Simulation summary

compound & space group & case & theory & remark & result \\
\hline
non-crystalline HfO$_{2}$ layer over a non-crystalline Al$_{2}$O$_{3}$ underlayer & - & O atom (bonded to 4 Hf at 2.11 to 2.59 Å; 4.5 Å from the defect's centre; 3.4 Å into the amorphous HfO2 from the other interface) at an O vacancy (charge +1; spin moment 1 μB; 4.1 Å into the amorphous HfO2 from the interface) in a stack & HSE06 ΔSCF & atoms' shifts narrowly missed their lab check; one small model of the interface; the mean of any spin-split line; includes a wider rearrangement of the stack & ΔE$_{B}$(O 1s) referenced to the average line position inside the a-HfO$_{2}$ layer without the defect -0.09 eV \\
amorphous In-Zn oxide (In:Zn = 1:5) & - & O atom (neighbours Zn at 1.98 Å (which has 4 O), Zn at 2.05 Å (4 O), Zn at 2.05 Å (4 O), In at 2.22 Å (5 O); 2.46 Å from the defect) at an O vacancy (charge +2; the missing O was bonded to 1 In and 3 Zn; nearest metals Zn at 2.2 Å, In at 2.3 Å, Zn at 2.3 Å, Zn at 2.5 Å and Zn at 3.3 Å) & LAK ΔSCF on r2SCAN geometries & not checked against measurements; a learned potential made the glass; without the cell's charged background, about 0.2 eV higher per unit of positive charge & O 1s binding energy relative to the average for oxygen in the defect-free film 0.38 eV \\
bare C54-TiSi2(001) & - & O atom (bonded to C; O-C 1.14 Å) of intact adsorbed Mo(CO)6, coverage 0.64 per nm² & PBEsol ΔSCF on r2SCAN+rVV10 geometries & not checked against measurements; the thin slab distorts; the surface is metastable, as it has a lower form; at best metastable, as a reacted form is lower & O 1s XPS chemical shift (work function of the adsorbate-free surface added) from O bound to C in gas-phase molybdenum hexacarbonyl -3.05 eV \\
amorphous InGaO_x (In/Ga = 3/1) & - & O atom (of a hydroxyl; neighbours Ga at 1.99 Å (which has 6 O), In at 2.13 Å (4 O); H at 0.987 Å; 0.99 Å from the defect) at interstitial H (charge -1; as a hydroxyl; nearest metals Ga at 2.7 Å, Ga at 2.7 Å, In at 2.8 Å, In at 2.8 Å and Ga at 3.2 Å) & r2SCAN ΔSCF & a learned potential made the glass; metals trap two of the electrons, and in HSE06 such forms are almost never as stable as charge +1; includes a lasting rearrangement of the glass; without the cell's charged background, about 0.2 eV higher per unit of positive charge & O 1s binding energy relative to the average for oxygen in the defect-free film 0.31 eV \\
a-Ga$_{2}$O$_{3}$ & - & O atom (neighbours Ga at 1.76 Å (which has 4 O), Ga at 1.90 Å (4 O), Ga at 2.05 Å (6 O); 3.6 Å from the defect) at an O vacancy with one H 2.3 Å away (charge -1; as H on metal; the missing O was bonded to 3 Ga; the metals nearest to the vacant site are Ga at 1.0 Å, Ga at 1.7 Å, Ga at 3.0 Å, Ga at 3.5 Å and Ga at 3.6 Å) & r2SCAN ΔSCF & not checked against measurements; a learned potential made the glass; metals trap two of the electrons; includes a lasting rearrangement of the glass; without the cell's charged background, about 0.2 eV higher per unit of positive charge & O 1s binding energy relative to the average for oxygen in the defect-free film -0.71 eV \\
non-crystalline Al$_{2}$O$_{3}$ layer over a non-crystalline InGaZn$_{4}$O$_{7}$ underlayer & - & O atom (bonded to 3 Zn at 1.96 to 2.07 Å and 1 In at 2.15 Å; 2.7 Å from the defect's centre; 2.8 Å into the amorphous InGaZn4O7 from the interface) at an O vacancy (charge 0; 2.2 Å into the amorphous InGaZn4O7 from the interface) in a stack & PBEsol ΔSCF on HSE06 geometries & atoms' shifts narrowly missed their lab check; one small model of the interface & ΔE$_{B}$(O 1s) referenced to the average line position inside the a-InGaZn$_{4}$O$_{7}$ layer without the defect -0.39 eV; initial-state (IS) core-level shift ΔE$_{IS}$ of O 1s, with the mean binding energy inside the defect-free amorphous InGaZn$_{4}$O$_{7}$ taken as zero -0.34 eV; final-state contribution to the O 1s core-level shift relative to the mean line inside defect-free amorphous InGaZn$_{4}$O$_{7}$ -0.05 eV \\
tetragonal SnO & - & K-on-Sn substitution, charge -1, atom: O with 3 Sn at 2.13 to 2.15 Å and 1 K at 2.61 Å, 2.6 Å from the defect & PBEsol ΔSCF on r2SCAN geometries & such values missed their lab check & O 1s core-level binding energy shift from the defect-free crystal -0.52 eV \\
HfSiO4 on Si(001) & - & O atom (bonded to 2 Hf at 1.92 to 1.93 Å with an angle of 135°; 1.2 Å from the defect's centre; 2.5 Å into the amorphous HfSiO4 from the interface) at an O vacancy (charge 0; 2.8 Å into the amorphous HfSiO4 from the interface) in a stack & HSE06 ΔSCF & atoms' shifts narrowly missed their lab check; one small model of the interface; includes a wider rearrangement of the stack; atoms move off their sites & ΔE$_{B}$(O 1s) referenced to the average line position inside the a-HfSiO$_{4}$ layer without the defect -1.25 eV \\
amorphous InZnO_x (In/Zn = 2/1) & - & O atom (neighbours In at 2.06 Å (which has 5 O), In at 2.08 Å (5 O), In at 2.09 Å (4 O); 2.54 Å from the defect) at an O vacancy with one H 3.3 Å away (charge -1; as H on metal; the missing O was bonded to 3 In and 1 Zn; the metals nearest to the vacant site are In at 1.8 Å, In at 1.9 Å, In at 2.0 Å, In at 3.4 Å and In at 3.5 Å) & HSE06 ΔSCF on r2SCAN geometries & not checked against measurements; a learned potential made the glass; metals trap two of the electrons, and in HSE06 such forms are almost never as stable as charge +1; without the cell's charged background, about 0.2 eV higher per unit of positive charge & O 1s binding energy relative to the average for oxygen in the defect-free film -0.85 eV \\
HfZrO4 & Pc & C on O's site next to La on Hf's site, polar orthorhombic phase, Hf and Zr in alternate (001) planes, charge +1, on the O site with 2 Hf at 2.12 to 2.24 Å and 2 Zr at 2.15 to 2.26 Å, atom: O with 1 C at 1.50 Å, 2 Zr at 2.18 to 2.32 Å and 2 Hf at 2.30 to 2.76 Å, 1.5 Å from the defect & r2SCAN ΔSCF & such values missed their lab check & O 1s core-level shift relative to the same site in the perfect crystal 1.67 eV; O 1s core-level binding energy shift relative to the average over O sites in the perfect crystal 1.89 eV; O 1s initial-state CLS vs. the equivalent site in defect-free bulk 1.76 eV; final-state contribution to the O 1s core-level shift relative to the same site in the perfect crystal -0.09 eV \\
amorphous InZnO_x (In/Zn = 5/1) & - & O atom (of those within 4 Å) whose 1s level changes most at an O vacancy (charge 0) & LAK ΔSCF on r2SCAN geometries & not checked against measurements; a learned potential made the glass; most sites may ionize in a larger cell; some sites aren't minima in HSE06; some sites include a lasting rearrangement of the glass & O 1s BE shift vs. the defect-free film's O mean (average of 21 sites) 0.03 eV; minimum ΔE$_{B}$(O 1s) over 21 sites, referenced to the mean for O in the defect-free film -0.96 eV; O 1s BE shift vs. the defect-free film's O mean (highest of 21 sites) 0.58 eV; 1-standard-deviation spread of the O 1s XPS chemical shift over 21 sites 0.39 eV; chemical shift of the O 1s binding energy with respect to its average in the defect-free film, averaged over the 3 O atoms bound to 2 In and 2 Zn -0.02 eV; O 1s core-level shift (CLS) averaged over the 4 sites with 3 In as bonded neighbours and referenced to the mean O binding energy in the defect-free film -0.50 eV \\
amorphous InGaO_x (In/Ga = 1/5) & - & O atom (neighbours Ga at 1.84 Å (which has 4 O), In at 2.13 Å (5 O), In at 2.18 Å (6 O); 2.51 Å from the defect) at an O vacancy (charge 0; the missing O was bonded to 1 In and 2 Ga; nearest metals Ga at 1.5 Å, Ga at 1.7 Å, In at 2.2 Å, Ga at 3.5 Å and Ga at 3.6 Å) & HSE06 ΔSCF on r2SCAN geometries & not checked against measurements; a learned potential made the glass & O 1s binding energy relative to the average for oxygen in the defect-free film -0.02 eV \\
amorphous Al2O3 on monolayer MoS2 & - & O atom (bonded to 1 S at 1.51 Å and 1 Al at 1.94 Å with an angle of 146°; 0.0 Å from the defect's centre; 0.1 Å into the amorphous Al2O3 from the interface) at an O dangling bond (backed by two Al) (charge +1; 0.1 Å into the amorphous Al2O3 from the interface) in a stack & PBEsol ΔSCF on HSE06+D3(BJ) geometries & atoms' shifts narrowly missed their lab check; one small model of the interface; includes a wider rearrangement of the stack; atoms move off their sites; the defect has rebonded away from its first site & defect-induced shift in the O 1s binding energy of the same atom 0.42 eV; initial-state term of ΔE$_{B}$(O 1s) relative to the same atom in the defect-free model 1.76 eV; screening part of the defect-induced O 1s core-level shift (same atom, with vs. without the defect) -1.34 eV \\
hydroxylated (111) surface of bixbyite-type Y$_{2}$O$_{3}$ with a bridging OH coverage of 3.1 nm⁻² & - & O atom (in ClMoO2; bonded to Mo) of reacted MoO2Cl2 (split into ClMoO2 (on O and Y) and Cl (on Y)), surface concentration Γ = 0.52 nm⁻² & HSE06 ΔSCF on r2SCAN+rVV10 geometries & not checked against measurements; other products may be lower & chemical shift ΔE$_{b}$ of the oxygen 1s binding energy relative to oxygen bonded to molybdenum in MoO$_{2}$Cl$_{2}$ vapour -3.67 eV \\
amorphous InGaZnO_x (In/Ga/Zn molar ratio 2/1/2) & - & O atom (of those within 4 Å) whose 1s level changes most at interstitial H (charge -1) & r2SCAN ΔSCF & not checked against measurements; a learned potential made the glass; without the cell's charged background, about 0.2 eV higher per unit of positive charge; some sites aren't minima in HSE06; some sites include a lasting rearrangement of the glass; most sites probably have a lower form & O 1s BE shift vs. the defect-free film's O mean (average of 28 sites) -0.40 eV; minimum ΔE$_{B}$(O 1s) over 28 sites, referenced to the mean for O in the defect-free film -0.84 eV; O 1s BE shift vs. the defect-free film's O mean (highest of 28 sites) 0.86 eV; chemical shift of the O 1s binding energy with respect to its average in the defect-free film, averaged over the 3 O atoms bound to 2 In and 2 Zn -0.42 eV; O 1s core-level shift (CLS) averaged over the 4 sites with 3 In as bonded neighbours and referenced to the mean O binding energy in the defect-free film -0.70 eV; avg. ΔBE(O 1s) (5 sites bonded to 1 In + 1 Ga + 1 Zn, vs. mean O BE of the defect-free film) -0.76 eV \\
bare non-crystalline Al$_{2}$O$_{3}$ & - & O atom (bonded to H and C; donating an H bond to O) of intact adsorbed acetic acid, surface concentration Γ = 0.90 nm⁻² & PBEsol ΔSCF on r2SCAN+rVV10 geometries & not checked against measurements; one small patch, and a learned potential made the glass; at best metastable, as a reacted form is lower & O 1s BE shift (ref. O bound to H and C in AcOH gas) -0.21 eV \\
clean Si$_{0.5}$Ge$_{0.5}$(100)-p(2×2) with buckled dimers & - & O atom (bonded to C, and to Si of the surface) of intact adsorbed acetylacetone (enol), surface concentration Γ = 0.82 nm⁻² & r2SCAN ΔSCF on r2SCAN+rVV10 geometries & not checked against measurements; one random arrangement of the alloy & O 1s binding energy shift relative to O bonded to C in gas-phase acetylacetone -0.38 eV; initial-state part of the O 1s shift (relative to O bonded to C in gaseous Hacac) 1.49 eV; O 1s final-state (relaxation) shift relative to O bonded to C in gas-phase acacH -1.87 eV \\
amorphous ZrO2 on amorphous Al2O3 & - & O atom (bonded to 3 Zr at 2.05 to 2.11 Å; 3.4 Å from the defect's centre; 4.9 Å into the amorphous ZrO2 from the interface) at interstitial H (charge +1; 4.1 Å into the amorphous ZrO2 from the interface) in a stack & r2SCAN ΔSCF on HSE06 geometries & atoms' shifts narrowly missed their lab check; one small model of the interface & defect-induced shift in the O 1s binding energy of the same atom 0.18 eV \\
amorphous HfO$_{2}$ sandwiched between TiN(001) electrodes & - & O atom (bonded to 3 Hf at 2.04 to 2.13 Å; 2.0 Å from the defect's centre; 3.5 Å into the amorphous HfO2 from the electrode's outer plane) at interstitial H (1.6 Å into the amorphous HfO2 from the electrode's outer plane) in a stack & r2SCAN ΔSCF & atoms' shifts narrowly missed their lab check; one small model of the interface; the stack has a lower, rebuilt form; includes a wider rearrangement of the stack; atoms move off their sites; the shift's zero is unsure by a few tenths of an eV & O 1s XPS peak shift toward higher binding energy relative to the mean line of defect-free a-HfO$_{2}$ at 3–5.5 Å from the metal -0.32 eV \\
W(110)/m-HfO$_{2}$(010)/W(110) MIM stack & - & O atom (bonded to 3 Hf at 2.07 to 2.16 Å; 4.0 Å from the defect's centre; 4.4 Å into the monoclinic HfO2(010) from the electrode's outer plane) at C on O's site (1.4 Å outside the electrode's outer plane) in a stack & PBEsol ΔSCF on r2SCAN geometries & atoms' shifts narrowly missed their lab check; one small model of the interface; atoms move off their sites; the shift's zero is unsure by a few tenths of an eV & O 1s binding energy minus its mean over atoms 3 to 5.5 Å from the metal in monoclinic HfO$_{2}$(010) without the defect -0.12 eV; O 1s initial-state BE shift relative to the average for atoms between 3 and 5.5 Å from the metal in pristine monoclinic HfO$_{2}$(010) -0.12 eV; O 1s ΔBE, final-state part (ref. mean line 3–5.5 Å from the metal in defect-free m-HfO$_{2}$(010)) 0.00 eV \\
α-cristobalite SiO2(101) with 4.9 single silanols per nm² & - & O atom (in C6H16O4V; bonded to H and V; accepting 2 H bonds from O, donating an H bond to O; one of 2 alike) of the adsorbed product of the step O-VO(OiPr)2* + H2O → O-V(OH)2(OiPr)2* (earlier: VO(OiPr)3 binds at O-H and loses OiPr as iPrOH), coverage 0.61 per nm² & HSE06 ΔSCF on r2SCAN+rVV10 geometries & not checked against measurements; the product may have lower forms & core-level O 1s binding-energy shift (relative to O bonded to V in gaseous VO(OiPr)3) 0.69 eV \\
amorphous GaZnO_x (Ga/Zn = 5/1) & - & O atom (of a hydroxyl; neighbours Ga at 1.92 Å (which has 5 O), Ga at 2.17 Å (5 O); H at 0.970 Å; 0.97 Å from the defect) at interstitial H (charge -1; as a hydroxyl; nearest metals Ga at 2.3 Å, Ga at 2.3 Å, Zn at 3.0 Å, Ga at 3.0 Å and Ga at 3.1 Å) & LAK ΔSCF on r2SCAN geometries & a learned potential made the glass; the structure isn't a minimum in HSE06; metals trap two of the electrons; without the cell's charged background, about 0.2 eV higher per unit of positive charge & O 1s binding energy relative to the average for oxygen in the defect-free film -0.02 eV \\
SiO2 on the polar faces of 4H-SiC & - & O atom (bonded to 2 Si at 1.64 to 1.66 Å with an angle of 163°; 3.5 Å from the defect's centre; 1.0 Å into the amorphous SiO2 from the interface at the Si face (0001) of 4H-SiC) at an O vacancy with added F (charge +1; 0.9 Å into the amorphous SiO2 from the interface at the Si face (0001) of 4H-SiC) in a stack & PBEsol ΔSCF on HSE06 geometries & atoms' shifts narrowly missed their lab check; one small model of the interface & defect-induced shift in the O 1s binding energy of the same atom 0.42 eV; initial-state term of ΔE$_{B}$(O 1s) relative to the same atom in the defect-free model 0.45 eV; screening part of the defect-induced O 1s core-level shift (same atom, with vs. without the defect) -0.03 eV \\
amorphous InGaZnO_x (In/Ga/Zn molar ratio 3/2/1) & - & O atom (neighbours Ga at 1.93 Å (which has 4 O), In at 2.18 Å (6 O), In at 2.26 Å (4 O), In at 2.27 Å (6 O); 2.56 Å from the defect) at an O vacancy (charge 0; the missing O was bonded to 2 In and 1 Ga; nearest metals In at 1.5 Å, In at 1.8 Å, Ga at 2.2 Å, In at 3.6 Å and Ga at 3.7 Å) & r2SCAN ΔSCF & not checked against measurements; a learned potential made the glass; the structure isn't a minimum in HSE06 & O 1s binding energy relative to the average for oxygen in the defect-free film -0.22 eV \\
a-InGaZnO$_{4}$ (cooling rate 3 K/ps) & - & O atom (of a hydroxyl; neighbours In at 2.14 Å (which has 5 O), In at 2.25 Å (5 O); H at 0.979 Å; 0.98 Å from the defect) at interstitial H (charge +1; as a hydroxyl; nearest metals In at 2.6 Å, In at 2.6 Å, In at 2.6 Å, Zn at 2.7 Å and Zn at 3.0 Å) & HSE06 ΔSCF on r2SCAN geometries & a learned potential made the glass; without the cell's charged background, about 0.2 eV higher per unit of positive charge & O 1s binding energy relative to the average for oxygen in the defect-free film 0.99 eV \\
amorphous InGaZnO_x (In/Ga/Zn molar ratio 5/1/6) & - & O atom (neighbours Zn at 1.98 Å (which has 5 O), In at 2.01 Å (4 O), In at 2.04 Å (4 O); 3.12 Å from the defect) at an O vacancy holding one H (charge +1; as H on metal; the missing O was bonded to 2 In and 1 Ga; nearest metals Ga at 1.8 Å, In at 2.5 Å, In at 2.5 Å, Zn at 3.2 Å and In at 3.6 Å) & HSE06 ΔSCF on r2SCAN geometries & not checked against measurements; a learned potential made the glass; without the cell's charged background, about 0.2 eV higher per unit of positive charge & O 1s binding energy relative to the average for oxygen in the defect-free film 0.85 eV \\
hexagonal La2O3 & P-3m1 & F on O's site next to N on O's site, charge -2, on the O site with 6 La at 2.73 Å and the O site with 4 La at 2.37 to 2.45 Å, atom: O with 4 La at 2.34 to 2.47 Å, 4.0 Å from the defect & r2SCAN ΔSCF & such values missed their lab check & O 1s core-level shift relative to the same site in the perfect crystal -0.32 eV; O 1s core-level binding energy shift relative to the average over O sites in the perfect crystal -0.19 eV; O 1s initial-state CLS vs. the equivalent site in defect-free bulk -0.24 eV; final-state contribution to the O 1s core-level shift relative to the same site in the perfect crystal -0.08 eV \\
amorphous InGaZnO_x (In/Ga/Zn molar ratio 3/1/2) & - & O atom (neighbours Zn at 1.86 Å (which has 4 O), Zn at 1.95 Å (4 O), Zn at 1.99 Å (4 O), In at 2.45 Å (4 O); 3.61 Å from the defect) at an O vacancy with one H 2.1 Å away (charge -1; as H on metal; the missing O was bonded to 3 In; the metals nearest to the vacant site are In at 1.8 Å, In at 2.1 Å, In at 2.5 Å, In at 3.7 Å and In at 3.7 Å) & HSE06 ΔSCF on r2SCAN geometries & not checked against measurements; a learned potential made the glass; the structure isn't a minimum in HSE06; it may ionize in a larger cell; metals trap two of the electrons, and in HSE06 such forms are almost never as stable as charge +1; without the cell's charged background, about 0.2 eV higher per unit of positive charge & O 1s binding energy relative to the average for oxygen in the defect-free film -0.52 eV \\
amorphous In-Ga-Zn oxide (In:Ga:Zn = 4:1:1) & - & O atom (neighbours Ga at 1.82 Å (which has 4 O), In at 2.10 Å (4 O), In at 2.14 Å (5 O); 2.39 Å from the defect) at an O vacancy (charge 0; the missing O was bonded to 2 In and 1 Ga; nearest metals Ga at 1.6 Å, In at 1.8 Å, In at 2.5 Å, In at 3.3 Å and In at 3.5 Å) & HSE06 ΔSCF on r2SCAN geometries & not checked against measurements; a learned potential made the glass & O 1s binding energy relative to the average for oxygen in the defect-free film 0.31 eV \\
amorphous HfO2 between Ti3AlC(001) electrodes & - & O atom (bonded to 3 Hf at 1.99 to 2.04 Å; 2.5 Å from the defect's centre; 4.7 Å into the amorphous HfO2 from the electrode's outer plane) at an O vacancy (3.8 Å into the amorphous HfO2 from the electrode's outer plane) in a stack & r2SCAN ΔSCF & atoms' shifts narrowly missed their lab check; one small model of the interface; the stack's own moments are left out; the shift's zero is unsure by a few tenths of an eV & O 1s XPS peak shift toward higher binding energy relative to the mean line of defect-free a-HfO$_{2}$ at 3–5.5 Å from the metal -0.23 eV \\
SiO$_{2}$ on (001) silicon & - & O atom (bonded to 2 Si at 1.64 Å with an angle of 154°; 3.8 Å from the defect's centre; 0.3 Å into the Si from the interface) at a Si dangling bond (backed by three Si, a model of the Pb1 centre) with added S (charge -1; at the interface) in a stack & r2SCAN ΔSCF on HSE06 geometries & atoms' shifts narrowly missed their lab check; one small model of the interface; includes this model's interface dipole & ΔE$_{B}$(O 1s) referenced to the average line position inside the a-SiO$_{2}$ layer without the defect -1.81 eV \\
(001)-oriented monoclinic HfO$_{2}$ on amorphous SiO$_{2}$ & - & O atom (bonded to 1 Si at 1.62 Å and 2 Hf at 2.08 to 2.48 Å; 2.8 Å from the defect's centre; 0.2 Å into the monoclinic HfO2 from the interface) at an O vacancy (charge 0; 0.6 Å into the amorphous SiO2 from the interface) in a stack & HSE06 ΔSCF & atoms' shifts narrowly missed their lab check; one small model of the interface & ΔBE of O 1s (reference: mean line inside monoclinic HfO$_{2}$, defect absent) 0.41 eV \\